{"formula": "indium(III) phosphide (InP)", "case": "In-site As, charge state +1, 1 unpaired electron, free-carrier scattering neglected", "xc": "HSE06 (partly with r²SCAN force constants) + T-matrix and Boltzmann transport", "remark": "the same calculation in r2SCAN missed its lab check on dopants that give free carriers; the defect's scattering is probably a little low; leaves out scattering by the defect's spin or reorientation; from a small supercell, whose images affect the defect strongly", "300 K lattice thermal conductivity at a defect density of 1E17 cm-3 [W/m·K]": 70.8, "κ_lat(300 K) at a defect concentration of 1×10¹⁸ cm⁻³ [W/m·K]": 64.4, "κ_L at 300 K with 1 × 10¹⁹ defects/cm³ [W/m·K]": 43.5, "lattice thermal conductivity κ_L (300 K, 1e20 defects/cm³) [W/m·K]": 20.4, "phononic thermal conductivity at 300 K with 1 × 10²¹ defects per cubic centimetre [W/m·K]": 7.76}
{"formula": "adsorbate-free Ru(0001)", "case": "surface Ru atom (bonded to H and 9 Ru; level with the adsorbate-free surface's top heavy atom) beside intact adsorbed Zr(NEtMe)4, at a coverage of 0.63/nm²", "xc": "r²SCAN on r²SCAN+rVV10 geometries", "initial-state Bader charge of Ru (no core hole) [e]": -0.01, "Q_Bader of Ru (final state, incl. core-hole charge) [e]": -0.28}
{"formula": "wurtzite GaN", "sg": "P63mc", "case": "Cd on Ga's site next to F on N's site, charge 0, spin 1/2, about C1 symmetry, nucleus: F with 2 Ga at 1.96 Å and 1 Cd at 2.36 Å, part of the defect, 2.48 Å from the atom with the most spin", "xc": "r²SCAN on HSE06 geometries", "remark": "this charge is never the stable one; in a test radical the isotropic part was over 25% off the all-electron value", "¹⁹F isotropic hyperfine interaction A_iso [MHz]": 1436, "axial component b of the fluorine-19 hyperfine interaction (A∥ = a_iso + 2b) [MHz]": 85.7}
{"formula": "aluminium nitride (AlN)", "case": "complex formed by Al-site Zn and interstitial H, N↑ − N↓ equivalent to 1 μB at q = -1 and 0 μB at q = -2", "xc": "DFT-r2SCAN", "remark": "one charge is never the lowest (negative U); the pair isn't bound at some charges", "configuration coordinate displacement ΔQ for the -1/-2 transition [amu^½ Å]": 1.49, "peak atomic displacement for the -1/-2 charge-state pair [Å]": 0.27}
{"formula": "interstitially incorporated Mo in amorphous Y₂O₃", "case": "charge state 0, averaged over cells", "xc": "DFT-r2SCAN", "remark": "a learned potential made the glass; charge or spin leaves the guest in some cells", "atoms-in-molecules charge of Mo in the pre-migration state [e]": 0.56, "net spin moment at the initial site of the migration path [Bohr magnetons]": 2, "d_min(Mo–X), X = any atom, migration initial state [Å]": 2.05, "distortion energy of the amorphous matrix in the initial state of migration [eV]": 0.00}
{"formula": "one-layer-thick 2D WSe₂", "case": "one impact of a neutral 25 eV H atom, incidence along the surface normal, lateral distance 0.51 Å to an Se at the top and 1.48 Å to a W 1.7 Å below the top, slab temperature 0 K, at peak projectile force", "xc": "r²SCAN+rVV10 on r²SCAN geometries", "remark": "not checked against measurements; the pseudopotentials make the closest collision's repulsion too low; one trajectory, not a mean", "potential energy V (zero for the slab at rest with the projectile far away) [eV]": 23.40}
{"formula": "a shorted capacitor of polar (Pca21) Hf0.5Zr0.5O2 (111) between Ru(0001) electrodes", "case": "6 cation planes thick, ordered alloy, hcp Ru strained to fit the film, abrupt single-domain model, polarization counted from cubic fluorite, with Ta in place of the metal of the electrode's first plane at its top interface, polarized away from the top interface", "xc": "LDA on r²SCAN+rVV10 geometries", "remark": "not checked against measurements; an electrode reconstructed", "ΔΦ_Bn at the top interface vs. the unmodified interface [eV]": -0.51}
{"formula": "reaction of SiBr(OH)₃ with H₂O to form Si(OH)₄ and HBr in the gas phase", "xc": "transition-state theory with Eckart tunneling on CCSD(T)//ωB97X-D3(BJ)", "remark": "the same calculation in ωB97M-V missed its lab check on rates; its basis overbinds saddles with such heavy atoms, so the barrier is probably too low", "common logarithm of the high-pressure limiting rate coefficient in cm³ molecule⁻¹ s⁻¹ at 100 °C": -22.0, "common logarithm of the high-pressure limiting rate coefficient in cm³ molecule⁻¹ s⁻¹ at 200 °C": -20.4, "common logarithm of the high-pressure limiting rate coefficient in cm³ molecule⁻¹ s⁻¹ at 300 °C": -19.3, "common logarithm of the high-pressure limiting rate coefficient in cm³ molecule⁻¹ s⁻¹ at 400 °C": -18.5}
{"formula": "Si vacancy near the interface of HfO₂/SiO₂ on Si₀.₇₅Ge₀.₂₅(001) pseudomorphically strained to Si", "case": "depth 3.1 Å into Si₀.₇₅Ge₀.₂₅ from interface 4 (bottom Si₀.₇₅Ge₀.₂₅(001)/SiO₂ interface), bonded to 2 Ge and 2 Si", "xc": "DFT-HSE06", "remark": "one site in one model; one charge is only metastable; a nearby site is lower; a lower state of another sort isn't counted; not converged with the cell's size; this method missed its lab check", "defect transition level above the valence band of Si₀.₇₅Ge₀.₂₅ for charge +1 → 0, without lattice relaxation after the transition [eV]": 0.19, "structural relaxation energy after vertical charging, q = +1 to q = 0 [eV]": 0.23, "configuration coordinate displacement ΔQ for the +1/0 transition [amu^½ Å]": 7.5}
{"formula": "tungsten disulphide (WS₂)", "case": "recoil event initiated on the sulfur sublattice, 2H, atom with 3 W neighbours, 168-atom supercell, 0 K, lattice constants from r2SCAN+rVV10, PKA direction ≈3° from [112̄0], 47° from the direction to a bonded neighbour, path passing 0.2 Å from the S atom 3.2 Å along it, one MD run with a 24.8 eV PKA", "xc": "r²SCAN molecular dynamics", "primary knock-on atom (PKA) kinetic energy E_k at a simulation time of 39.26 fs [eV]": 4.69, "primary knock-on atom (PKA) kinetic energy E_k at a simulation time of 58.48 fs [eV]": 0.57, "primary knock-on atom (PKA) kinetic energy E_k at a simulation time of 89.48 fs [eV]": 0.42, "primary knock-on atom (PKA) kinetic energy E_k at a simulation time of 131.27 fs [eV]": 2.03, "primary knock-on atom (PKA) kinetic energy E_k at a simulation time of 198.7 fs [eV]": 0.87, "primary knock-on atom (PKA) kinetic energy E_k at a simulation time of 294.83 fs [eV]": 0.60}
{"formula": "low-density amorphous structure of InGaZnO₄ at 4.75 grams per cubic centimetre", "case": "O atom (bonded to 2 In, 1 Ga and 1 Zn; 3.27 Å from the defect) at an O vacancy (charge 0; the missing O was bonded to 2 In and 1 Ga; nearest metals In at 1.5 Å, Ga at 1.7 Å, Zn at 2.5 Å, In at 2.7 Å and Ga at 3.0 Å)", "xc": "DFT-r2SCAN", "remark": "not checked against measurements; a learned potential made the glass; includes a lasting rearrangement of the glass; with the core hole its sign may differ", "initial-state O 1s core-level binding energy shift relative to the O average in the defect-free film [eV]": 0.17, "change in the atom's initial-state O 1s binding energy on introducing the defect [eV]": -0.12}
{"formula": "an extra Cl atom in amorphous Ta50C25N25", "case": "in one cell, at the highest saddle of the easiest endless path, with nearby atoms Ta 2.34, Ta 2.35, Ta 2.35, N 2.57, Ta 2.57 Å away", "xc": "DFT-r2SCAN", "remark": "a learned potential made the glass; no mode is imaginary here, as the unstable one also moves the host", "vibration frequency of the softest of the three chlorine modes in a static host [cm⁻¹]": 95, "intermediate of the three vibrational eigenfrequencies of the Cl atom in a static host [cm⁻¹]": 354, "highest of the three Cl vibrational frequencies with host atoms fixed [cm⁻¹]": 475}
{"formula": "adsorbed atomic H on Al/Co-terminated, (110)-oriented CoAl predosed with Cl to a coverage of 7.7 × 10¹⁴ atoms/cm²", "case": "lateral cell area: 0.91 nm²", "xc": "r²SCAN+rVV10//rev-vdW-DF2", "remark": "the same calculation in rev-vdW-DF2 missed its lab check on clean surfaces; the slab's lower magnetic state isn't used", "H₂(g)-referenced formation energy [eV]": -0.68, "adsorption energy penalty vs. the clean surface (positive = weaker binding) [eV]": 0.18}
{"formula": "lead zirconate titanate 50/50 (Pb₂ZrTiO₆)", "sg": "R3m, no. 160", "case": "Zr-site Mn", "xc": "DFT-HSE06", "distance between Mn and its nearest neighbor O in the -2 charge state [Å]": 2.05, "off-center displacement of Mn (charge state -2) [Å]": 0.14, "distance between Mn and its nearest neighbor O in the -3 charge state [Å]": 2.06, "off-center displacement of Mn (charge state -3) [Å]": 0.14}
{"formula": "diffusion of the W self-interstitial along the (103)[010] symmetric tilt grain boundary in C11b WSi2", "xc": "DFT-r2SCAN", "remark": "not checked against measurements", "defect segregation energy, E_seg, from the WSi₂ bulk to the boundary (negative for attraction) [eV]": -3.30}
{"formula": "hydrogen-covered Si(001) with a (2×1) reconstruction", "case": "reaction GeH3SiH3(g) + H* → SiH3* + GeH4(g) (exchange with a surface group; the molecule's Si atom gives one of its own H atoms to the leaving group, and takes the surface's) at a surface Si atom, lateral cell size 2.36 nm²", "xc": "transition-state theory on HSE06-D3(BJ)//r²SCAN+rVV10 with a CCSD(T) cluster correction", "remark": "not checked against measurements; a lower path may exist", "decadic logarithm of the unimolecular rate constant (s⁻¹) for reaction of the adsorbed complex at 800 °C": 2.7, "decadic logarithm of the unimolecular rate constant (s⁻¹) for reaction of the adsorbed complex at 1000 °C": 4.3}